Simulation summary

- β-Ga2O3 (C2/m), S atom occupying an O lattice site paired with a native Ga interstitial, charge +1, on the Ga site with 6 O at 1.94 to 2.08 Å and the O site with 3 Ga at 1.84 to 1.94 Å, atom: O with 4 Ga at 1.90 to 2.13 Å, 2.1 Å from the defect: r2SCAN ground-state partial charge on oxygen from Bader analysis -1.31 e, shift in the QTAIM atomic charge of O from its value in the defect-free crystal -0.01 e
- monoclinic HfO2(001) hydroxylated to 7.6 bridged OH groups/nm², surface O atom (bonded to H and 2 Hf; donating an H bond to O; 0.7 Å below the surface's top heavy atom; one of 4 alike): r²SCAN on r²SCAN+rVV10 geometries initial-state Bader charge of O (no core hole) -1.36 e, O Bader charge (core-hole state, incl. hole charge) -0.83 e
- OH-terminated amorphous SiO2 (4.1 OH nm⁻²), surface O atom (bonded to Si, and to Hf of the adsorbate; 0.6 Å below the adsorbate-free surface's top heavy atom) beside reacted HfCp(NMe2)3 (turned into C11H24HfN3 (with H from the slab, on O)), surface concentration Γ = 0.69 nm⁻²: r²SCAN on r²SCAN+rVV10 geometries (remark: one small patch, and a learned potential made the glass; the surface is metastable, as it has a lower form; other products may be lower) initial-state Bader charge of O (no core hole) -1.50 e, O Bader charge (core-hole state, incl. hole charge) -0.85 e
- bare Si0.5Ge0.5(100), with buckled dimers (p(2×2)), O atom (bonded to H and C) of intact adsorbed hexafluoroacetylacetone (enol), coverage 0.82 per nm²: r²SCAN on r²SCAN+rVV10 geometries (remark: one random arrangement of the alloy) initial-state Bader charge of O (no core hole) -1.18 e, O Bader charge (core-hole state, incl. hole charge) -0.74 e, Bader electrons gained by the adsorbate upon core-hole creation (overestimates the charge transfer) 0.27